Within r2SCAN on HSE06 geometries, As_Si–Nᵢ in diamond cubic silicon (Fd3̄m) (charge +1, spin 1/2, about C1 symmetry, nucleus: Si with 1 N at 1.74 Å, 2 Si at 2.33 to 2.46 Å and 1 As at 2.40 Å, 2.98 Å from the atom with the most spin) (remark: this charge is never the stable one) is found to have a net spin on the atom (in its Voronoi cell) of 0.017 electrons.